| compound | symmetry | case | method | remark | result |
|---|---|---|---|---|---|
| w-AlN | - | Hf substitutional on Al paired with a Si substitutional on Al, charge -1, spin 1/2, about Cs symmetry, nucleus: Al with 4 N at 1.88 to 1.90 Å, 5.5 Å from the atom with the most spin, mean of 2 alike | r2SCAN on HSE06 geometries | - | quadrupole coupling constant CQ(²⁷Al) 2.36 MHz; site spin magnetisation (Voronoi-cell integration) 0.004 electrons |
| TaSi2 | P6222 | Nb migration by the vacancy mechanism, on Ta's site, paired with a vacancy of Ta | r2SCAN | - | QTAIM (Bader) net atomic charge of Nb at the saddle point 0.88 e; magnetic moment of Nb at the transition state 0 Bohr magnetons; relaxation volume at the saddle point 4.6 Å3; closest Nb-Si contact in the saddle-point configuration 2.59 Å; closest Nb-Ta contact in the saddle-point configuration 3.19 Å |
| In-Zn-O in the amorphous phase (In:Zn at. ratio 1:2) | - | Zn atom (bonded to 4 O; 3.62 Å from the defect) at an O vacancy holding one H (charge -1; as H on metal; the missing O was bonded to 3 In and 2 Zn; nearest metals In at 1.8 Å, Zn at 2.1 Å, In at 2.3 Å, In at 2.8 Å and Zn at 2.9 Å) | r2SCAN | such values missed their lab check; a learned potential made the glass; it may ionize in a larger cell; metals trap two of the electrons, and in HSE06 such forms are almost never as stable as charge +1; the sign means little, as η is near 1 | nuclear quadrupole coupling constant C_Q of ⁶⁷Zn 5.4 MHz; asymmetry parameter η of the electric field gradient tensor 0.97 |
| hydroxylated (1-102)-oriented α-Al2O3 slab with 4.1 singly coordinated and 4.1 bridging OH groups per nm² | - | C atom (bonded to 3 H and C; 1.6 Å above the adsorbate-free surface's top heavy atom) of intact adsorbed acetylacetone (enol), coverage 0.82 per nm² | r2SCAN+rVV10 | at best metastable, as a reacted form is lower | internuclear distance of the carbon-hydrogen bond 1.09 Å; d_C-C 1.49 Å |
| aqueous ring-opening hydrolysis of Si(NH2)2NH(SiH2NH) (a cluster representing silicon nitride) via H3PO4-assisted Si–N cleavage at Si(NH2)2-NH | - | 3 further explicit waters, etchant at 1 mol/L, associative path | ωB97M-V/C-PCM//B3LYP-D4 | this method missed its lab check | Gibbs free energy change from the separated reactants to the fourth intermediate (an adduct) at 25 °C -53.4 kJ mol⁻¹; G_rel of the 5th intermediate (adduct, T = 25 °C, referenced to separated reactants) -62.1 kJ mol⁻¹; ΔG(isolated reactants → adduct IM6) at 25 °C -71.1 kJ mol⁻¹; TS6 Gibbs energy vs. free reactants (Si-N bond rupture, 25 °C) -73.9 kJ mol⁻¹ |
| initially bare (110)-oriented rutile GeO2 after replacement of 3.7 × 10¹⁴ O atoms/cm² with 2 Br per atom removed | - | 1.07 nm² cell | r2SCAN+rVV10 | a rebuilt layer, which a real surface needn't reach; sensitive to the slab's thickness; this coverage is unstable against its neighbours, or a lower structure was missed | change in vacuum level on surface modification, aligned to the potential in the slab interior 0.02 eV |
| alpha-quartz SiO2 | - | C substitutional on O paired with a Li interstitial, net spin 0 μB at charge +3 and 1 μB at charge +2 | HSE06 | the same atoms are lower as another defect; one charge is never the lowest (negative U); the pair isn't bound at some charges; an unsure charge correction; such energies were too low in their lab check | Eem^vert (e⁻ capture, initial q = +3) 4.84 eV; E_abs for electron photoemission to the conduction band from q = +2 (vertical) 7.79 eV; E_opt (vertical), hole photoionization to the valence band from charge +3 2.99 eV |
| LuAlSi | Cmcm | - | RPBE | not checked against measurements | AFS (sum of spin-up and spin-down) 16.3 Å⁻²; ⟨vF⟩ 7.27 ×10⁵ m/s; DOS at EF 0.291 states/(eV atom) |
| In-Zn-O in the amorphous phase (In:Zn at. ratio 5:1) | - | O atom (bonded to 3 In and 1 Zn at 1.93 to 2.30 Å), defect-free, quenched sample 4 | HSE06 on r2SCAN geometries | such values missed their lab check; a learned potential made the glass | ¹⁷O quadrupolar coupling constant C_Q 4.05 MHz |
| Si vacancy near the SiO2/Si(111) interface | - | 1.9 Å into the Si from interface 1, at a site bonded to 4 Si | TASK | one site in one model; one charge is only metastable; the same calculation in HSE06 missed its lab check | thermodynamic transition level ε(+2/+1) relative to the Si valence band maximum -0.30 eV |
| amorphous In-Ga-Zn oxide (In:Ga:Zn = 1:4:1) | - | O atom (bonded to 2 Ga and 1 Zn at 1.84 to 1.94 Å), defect-free, quenched sample 8 | HSE06 on r2SCAN geometries | such values missed their lab check; a learned potential made the glass | ¹⁷O quadrupolar coupling constant C_Q 5.44 MHz |
| aqueous cleavage of the B-N bond of B(NH2)2-NHB(NH2)2 (a cluster model of boron nitride) by water, assisted by H3PO4 | - | 3 further explicit waters, etchant at 1 mol/L, an alternative to the lowest path found, associative path | ωB97M-V/SMD//B3LYP-D4 | this method missed its lab check | overall free-energy barrier ΔG‡ (25 °C, largest climb from the reactants or any earlier minimum) 70.5 kJ mol⁻¹ |